BEEF-vdW on rev-vdW-DF2 geometries gives an ordered monolayer of the phosphonic acid C8H19O3P (R-PO(OH)2 → RPO3H* + ½ H2, R = octyl) on bare Co(0001) surface (4.76 molecules/nm², 1 per cell) (remark: not checked against measurements; uncertain by about 0.2 μB) a change in the ferromagnetic slab's spin magnetic moment on monolayer formation of 0.0 μB per molecule.